Simulation summary

InFr3S3 in C2/m by r2SCAN+rVV10 => In 5s electron count per atom (filled states) 1.0, DOS-weighted average of E − E_VBM over occupied In 5s states -5.57 eV, In 5p electron count per atom (filled states) 1.6, S 3p electron count per atom (filled states) 5.1, DOS-weighted average of E − E_VBM over occupied S 3p states -0.87 eV